First-principles data

| Crystal | Space group | Method | Formation energy [eV per atom] |
|---|---|---|---|
| I1 O6 Pb2 Rb1 | Fm-3m | PBE | -0.7 |